1. gas-phase abstraction Sc(Me-amd)3 + OH → Sc(CH3NC(CH2)NCH3)(Me-amd)2 + H2O, Me-amd: N,N'-dimethylacetamidinate: ωB97X-D3(BJ) Hirshfeld charge on the Sc in the first product 0.52 e, O-H distance (new bond in the second product) 0.96 Å, O-H Mayer bond order (new bond in the second product) 1.00, Hirshfeld charge on the O in the second product -0.33 e